Simulation summary

Crystal  Symmetry  Theory  Result
trigonal ordered Pb2CdSe2.5Te0.5  P-3m1, trigonal  PBEsol  elastic constant C33 81.88 GPa; elastic constant C44 35.43 GPa; Poisson's ratio (Hill average) 0.299; longitudinal speed of sound in a polycrystal 3.380 km/s; transverse speed of sound in a polycrystal 1.810 km/s; elastic Debye temperature 200.6 K
tetragonal ScIr2Ga2  I4/mmm, tetragonal  r2SCAN  elastic constant C33 238.0 GPa; elastic constant C44 24.01 GPa; Poisson's ratio (Hill average) 0.385; longitudinal speed of sound in a polycrystal 4.343 km/s; transverse speed of sound in a polycrystal 1.881 km/s; elastic Debye temperature 246.4 K
rhombohedral Ta2VMoC4  R3m, rhombohedral  PBEsol  elastic constant C33 557.1 GPa; elastic constant C44 233.2 GPa; Poisson's ratio (Hill average) 0.246; longitudinal speed of sound in a polycrystal 7.344 km/s; transverse speed of sound in a polycrystal 4.264 km/s; elastic Debye temperature 649.0 K
trigonal TiMo3Se2Te6  P3m1, trigonal  rVV10  elastic constant C33 48.76 GPa; elastic constant C44 11.42 GPa; Poisson's ratio (Hill average) 0.265
trigonal Mo3S3Se2Te  P3m1, trigonal  rVV10  elastic constant C33 48.78 GPa; elastic constant C44 6.60 GPa; Poisson's ratio (Hill average) 0.285
CdMn2TiO6  R3  PBEsol  elastic constant C33 211.5 GPa; elastic constant C44 47.87 GPa; largest spin moment on one atom 3.875 μB; Poisson's ratio (Hill average) 0.347; longitudinal speed of sound in a polycrystal 6.698 km/s; transverse speed of sound in a polycrystal 3.240 km/s
tetragonal HfCuZn6  P4/mmm, tetragonal  HSE06  elastic constant C33 133.2 GPa; elastic constant C44 59.52 GPa; Poisson's ratio (Hill average) 0.292; longitudinal speed of sound in a polycrystal 4.276 km/s; transverse speed of sound in a polycrystal 2.317 km/s; elastic Debye temperature 311.1 K
trigonal Mo3Cu2Al3  P3m1, trigonal  PBEsol  elastic constant C33 291.4 GPa; elastic constant C44 58.33 GPa; Poisson's ratio (Hill average) 0.336; longitudinal speed of sound in a polycrystal 5.746 km/s; transverse speed of sound in a polycrystal 2.855 km/s; elastic Debye temperature 385.6 K
Rb2TeO2F4  I4/m  PBEsol  elastic constant C33 24.47 GPa; elastic constant C44 5.96 GPa; Poisson's ratio (Hill average) 0.292; longitudinal speed of sound in a polycrystal 2.317 km/s; transverse speed of sound in a polycrystal 1.255 km/s; elastic Debye temperature 155.2 K
tetragonal HfGeSe4  I4_1/a, tetragonal  PBEsol  elastic constant C33 132.3 GPa; elastic constant C44 22.91 GPa; Poisson's ratio (Hill average) 0.349; longitudinal speed of sound in a polycrystal 4.057 km/s; transverse speed of sound in a polycrystal 1.953 km/s; elastic Debye temperature 232.4 K
tetragonal Ru2CuAl3  P4/mmm, tetragonal  HSE12  elastic constant C33 329.5 GPa; elastic constant C44 104.7 GPa; Poisson's ratio (Hill average) 0.242; longitudinal speed of sound in a polycrystal 6.740 km/s; transverse speed of sound in a polycrystal 3.932 km/s; elastic Debye temperature 550.1 K
W2P3  P-6m2  HSE06  elastic constant C33 502.7 GPa; elastic constant C44 111.9 GPa; Poisson's ratio (Hill average) 0.272; longitudinal speed of sound in a polycrystal 5.963 km/s; transverse speed of sound in a polycrystal 3.338 km/s; elastic Debye temperature 444.4 K
MgAs2O6  P-31m  PBEsol  elastic constant C33 182.5 GPa; elastic constant C44 56.51 GPa; Poisson's ratio (Hill average) 0.257; longitudinal speed of sound in a polycrystal 7.114 km/s; transverse speed of sound in a polycrystal 4.071 km/s; elastic Debye temperature 623.8 K
rhombohedral ordered AlP0.2Sb0.8  R3m, rhombohedral  PBEsol  elastic constant C33 113.5 GPa; elastic constant C44 27.04 GPa; Poisson's ratio (Hill average) 0.274; Vickers hardness (empirical estimate) 4.631 GPa; longitudinal speed of sound in a polycrystal 4.983 km/s; transverse speed of sound in a polycrystal 2.780 km/s
Li2AgPSe4  I-42m  PBEsol  elastic constant C33 38.09 GPa; elastic constant C44 8.78 GPa; highest zone-centre vibration of the computed cell 418.0 cm⁻¹; Poisson's ratio (Hill average) 0.379; longitudinal speed of sound in a polycrystal 3.373 km/s; transverse speed of sound in a polycrystal 1.490 km/s
hexagonal TiCuIn  P6_3/mmc, hexagonal  PBEsol  elastic constant C33 183.0 GPa; elastic constant C44 58.56 GPa; Drude plasma energy (mean over directions) 4.146 eV; Drude plasma energy (in the basal plane) 2.591 eV; Drude plasma energy (along c) 6.177 eV; resistivity times mean free path, ρλ (mean over directions) 9.829 10⁻¹⁶ Ω m²
HfNb2Se6  P-31m  rVV10  elastic constant C33 52.10 GPa; elastic constant C44 14.53 GPa; Poisson's ratio (Hill average) 0.240
RbCsZnO2  I4mm  PBEsol  elastic constant C33 60.06 GPa; elastic constant C44 7.52 GPa; Poisson's ratio (Hill average) 0.334; longitudinal speed of sound in a polycrystal 3.050 km/s; transverse speed of sound in a polycrystal 1.521 km/s; elastic Debye temperature 175.2 K
trigonal Nb4VMo  P-3m1, trigonal  PBEsol  elastic constant C33 215.2 GPa; elastic constant C44 55.09 GPa; Drude plasma energy (mean over directions) 6.956 eV; Drude plasma energy (in the basal plane) 6.905 eV; Drude plasma energy (along c) 7.057 eV; resistivity times mean free path, ρλ (mean over directions) 5.556 10⁻¹⁶ Ω m²
tetragonal MgAl2Te4  P-42m, tetragonal  PBEsol  elastic constant C33 39.87 GPa; elastic constant C44 17.45 GPa; Poisson's ratio (Hill average) 0.295; longitudinal speed of sound in a polycrystal 3.430 km/s; transverse speed of sound in a polycrystal 1.849 km/s; elastic Debye temperature 194.4 K
tetragonal MgTi2Pd3  P4/mmm, tetragonal  PBEsol  elastic constant C33 207.6 GPa; elastic constant C44 77.98 GPa; Drude plasma energy (mean over directions) 4.789 eV; Drude plasma energy (in the basal plane) 4.479 eV; Drude plasma energy (along c) 5.357 eV; resistivity times mean free path, ρλ (mean over directions) 8.933 10⁻¹⁶ Ω m²
TaWRu4Rh2  P4/mmm  PBEsol  elastic constant C33 455.0 GPa; elastic constant C44 238.3 GPa; Poisson's ratio (Hill average) 0.271; longitudinal speed of sound in a polycrystal 6.141 km/s; transverse speed of sound in a polycrystal 3.443 km/s; elastic Debye temperature 472.4 K
hexagonal Ti2ZrAl6  P6/mmm, hexagonal  PBEsol  elastic constant C33 187.6 GPa; elastic constant C44 79.59 GPa; Poisson's ratio (Hill average) 0.271; longitudinal speed of sound in a polycrystal 7.064 km/s; transverse speed of sound in a polycrystal 3.962 km/s; elastic Debye temperature 515.9 K
tetragonal CaPtZnAl2  I4mm, tetragonal  HSE06  elastic constant C33 120.6 GPa; elastic constant C44 35.96 GPa; Poisson's ratio (Hill average) 0.333; longitudinal speed of sound in a polycrystal 4.315 km/s; transverse speed of sound in a polycrystal 2.158 km/s; elastic Debye temperature 268.0 K
tetragonal Cs2MgI2Br2  I4/mmm, tetragonal  PBEsol  elastic constant C33 26.49 GPa; elastic constant C44 2.25 GPa; highest zone-centre vibration of the computed cell 202.4 cm⁻¹; energy of mixing from Cs2MgBr4 and Cs2MgI4 in the I4/mmm structure -19.90 meV/atom; Poisson's ratio (Hill average) 0.324
trigonal La3Mg2Ga  P-3m1, trigonal  PBEsol  elastic constant C33 95.36 GPa; elastic constant C44 20.56 GPa; Poisson's ratio (Hill average) 0.259; longitudinal speed of sound in a polycrystal 3.761 km/s; transverse speed of sound in a polycrystal 2.144 km/s; elastic Debye temperature 233.6 K
hexagonal ordered Mo0.75W0.25N2  P-6m2, hexagonal  HSE06  elastic constant C33 1088 GPa; elastic constant C44 240.2 GPa; highest zone-centre vibration of the computed cell 1164 cm⁻¹; energy of mixing from MoN2 and WN2 in the P-6m2 structure -1.653 meV/atom; Poisson's ratio (Hill average) 0.236; longitudinal speed of sound in a polycrystal 8.995 km/s
tetragonal Mg2YSnN  P4/mmm, tetragonal  r2SCAN  elastic constant C33 208.3 GPa; elastic constant C44 74.72 GPa; Poisson's ratio (Hill average) 0.189; longitudinal speed of sound in a polycrystal 6.118 km/s; transverse speed of sound in a polycrystal 3.787 km/s; elastic Debye temperature 470.2 K
rhombohedral RbSbTe2  R-3m, rhombohedral  PBEsol  elastic constant C33 47.77 GPa; elastic constant C44 18.94 GPa; Poisson's ratio (Hill average) 0.265; longitudinal speed of sound in a polycrystal 3.060 km/s; transverse speed of sound in a polycrystal 1.731 km/s; elastic Debye temperature 173.1 K
SrMgZnGa2  I-4m2  optB88-vdW  elastic constant C33 85.98 GPa; elastic constant C44 38.31 GPa; Poisson's ratio (Hill average) 0.226; longitudinal speed of sound in a polycrystal 4.425 km/s; transverse speed of sound in a polycrystal 2.631 km/s; elastic Debye temperature 308.9 K
trigonal HfNb3Ti2N6  P3m1, trigonal  PBEsol  elastic constant C33 627.2 GPa; elastic constant C44 126.9 GPa; Poisson's ratio (Hill average) 0.268; longitudinal speed of sound in a polycrystal 7.909 km/s; transverse speed of sound in a polycrystal 4.451 km/s; elastic Debye temperature 679.1 K
tetragonal La3O4I  P4/mmm, tetragonal  PBEsol  elastic constant C33 66.00 GPa; elastic constant C44 13.53 GPa; Poisson's ratio (Hill average) 0.285; longitudinal speed of sound in a polycrystal 3.940 km/s; transverse speed of sound in a polycrystal 2.161 km/s; elastic Debye temperature 263.1 K